First-principles data

Calculations on the reaction C2H5* → C2H5(g) (desorption of a radical) at a surface As atom on β2(2×4) InAs (001) slab with an otherwise bare surface (a neighbouring As bears nothing, the dimer is a top one, 2.96 nm² cell) with r2SCAN+rVV10 yield a length of the As-C bond before it breaks of 1.98 Å.